DFT results

Na4Ca2MgGe2N6 (space group C2/m) / HSE06 hybrid DFT / calculated Eg^dir 3.07 eV
cubic ordered In0.75Al0.25Sb (space group No. 215) / HSE06 hybrid DFT / enthalpy of formation -0.23 eV/atom
Al2BiSb (space group I-42d) / HSE06+D3 / calculated band gap Eg 1.51 eV
triclinic Ag2Mo2O7 (space group No. 2) / r2SCAN meta-GGA / enthalpy of formation -1.58 eV/atom
normal spinel MgAl2O4, gap: HSE06, wavelength: 589, thickness: 500 / r2SCAN meta-GGA / calculated Kane parameter Ep for the transition across the lowest direct bandgap 12.41 eV
rhombohedral Sc2MnCo3 (space group No. 166) / revTPSS / enthalpy of formation -0.29 eV/atom
monoclinic LaSeBr (space group No. 14), temperature: 300 / Boltzmann equation in r²SCAN+rVV10 / r2SCAN BTE lattice thermal conductivity at 300 K, averaged over x, y and z 1.13 W/m·K / minimum over directions of the lattice thermal conductivity (LTC) at 300 K using r²SCAN with a dispersion correction 0.80 W/m·K / r2SCAN+rVV10 anisotropy ratio (max/min) of the lattice thermal conductivity at 300 K 1.8 / average frequency-normalised phonon broadening at 300 K from r2SCAN including dispersion interactions 2.6 % / wave-like tunneling fraction of the lattice thermal conductivity at 300 K from the Boltzmann transport equation with r2SCAN 14.00 %
tetragonal ReAlGe (space group No. 107) / an optimally tuned hybrid (PBE-based) / tuned fraction of short-range exact exchange 9.0 % / spread of the Wannier function used for tuning 3.30 Å²
monoclinic LiNi3O4 (space group No. 12) / Boltzmann equation in the hybrid HSE06 (remark: without scattering by spins) / HSE06 Boltzmann-transport lattice thermal conductivity anisotropy (highest/lowest direction) at 300 K 1.39 / HSE06-BTE phonon thermal conductivity at 300 K, minimised over all directions 7.97 W/m·K / average κL at 300 K (HSE06, BTE) 9.69 W/m·K / orientation-averaged phonon thermal conductivity at 300 K for a crystallite size of 20 nm, calculated with the HSE06 hybrid functional 3.97 W/m·K
triclinic NiAlMo2O8 (space group No. 1) / r²SCAN+U / mean atomic volume 10.3 A^3/atom
orthorhombic LiYbSb (space group No. 62), (001) face / r²SCAN+rVV10 / WF 3.43 eV
rhombohedral ordered ZnTe0.5Se0.5 (space group No. 160), (11-20) face / r2SCAN meta-GGA / valence band maximum below the vacuum level 5.53 eV
Sr6CaSn(BO3)6 (space group R-3) / r²SCANh (remark: without LO-TO splitting) / highest Γ-point phonon frequency 1364 cm^-1
orthorhombic Ni2PtB (space group No. 63) / Eliashberg theory (on r²SCAN's linear response, with PBEsol's spin-orbit correction) / linear specific heat coefficient γel (r2SCAN, incl. any SOC correction) 5.97 mJ/(mol K²) / superconducting transition temperature from anisotropic Eliashberg theory in r2SCAN, including any correction for spin-orbit coupling 0.0 K / dimensionless e-ph coupling constant 0.252 / isotropic Eliashberg Tc (r2SCAN, SOC-corrected where applicable) 0.0 K / r2SCAN λ⟨ω²⟩ with spin-orbit correction where applied 184 meV² / logarithmically averaged phonon energy ħω_log 17.3 meV
tetragonal ordered Cs0.75Rb0.25O2 (space group No. 121) / r2SCAN meta-GGA / enthalpy of formation -0.90 eV/atom
Li7W5O16 (space group Cm) / r2SCAN meta-GGA / shear modulus 62 GPa / Young modulus 158 GPa
Rb3Ta(O2)4 (space group I-42m), (101) surface / r2SCAN meta-GGA / valence band maximum below the vacuum level 3.83 eV
tetragonal MnIr2 (space group No. 139), (101) face / r²SCAN+rVV10 / γ_surf 3.07 J/m2
orthorhombic BaTeS3 (space group No. 62) / strained cells' stresses (r²SCAN+rVV10) / longitudinal elastic constant supplied to AMSET 54 GPa
YInTe3 (space group Ama2) / r²SCAN+rVV10 / vertical energy gap from the conduction band edge to the next band up 0.49 eV / minimum energy spacing between the highest and second-highest valence bands near the band edge 0.10 eV / hole effective mass in the lightest direction 0.20 m0 / largest principal effective mass of holes 1.36 m0 / splitting between the spin-up and spin-down valence band maxima 0.00 eV / vertical energy spacing from the valence band edge to the next band below 0.18 eV
cubic Cs4MgI6 (space group No. 229) / r²SCAN+rVV10 / enthalpy of formation -1.57 eV/atom
Li3SbO4 (space group P2/c) / r2SCAN meta-GGA / lattice thermal conductivity κa at 300 K from r2SCAN BTE calculations 3.96 W/m·K / κL along b at 300 K (r2SCAN, phonon BTE) 4.21 W/m·K / κL along c at 300 K (r2SCAN-BTE) 5.31 W/m·K / cutoff MFP giving half of the total lattice thermal conductivity at 300 K by the BTE with the r2SCAN meta-GGA 37.3 nm / Tr(κL)/3 of the isotopically pure material at 300 K (BTE, r2SCAN functional) 4.47 W/m·K / four-phonon contribution to the total scattering rate of heat-carrying phonons at 300 K (BTE, r2SCAN) 10.0 %
orthorhombic Ti6InBi (space group No. 38) / r2SCAN meta-GGA / shear modulus 41 GPa / Young modulus 107 GPa
zinc-blende GaAs / r²SCAN+rVV10 / shear modulus 48 GPa / Young modulus 118 GPa [expt.: shear modulus = 48.8 GPa (zincblende, isotropic polycrystal average), Young's modulus = 116 GPa]